Computed values

amorphous SiO2 with 4.1 OH per nm², HfCl4 adsorbed on a full inhibitor layer of butyl(dimethylamino)dimethylsilane (bound by SiMe2(nBu)(NMe2) + H* → SiC6H15* + C2H7N; 2.1 per nm²), 1.45 nm² cell by rev-vdW-DF2//r2SCAN+rVV10 (remark: not checked against measurements; one patch of a glass that a learned potential made; the slab has a lower form) -> adsorption energy of the intact molecule, negative when bound -0.63 eV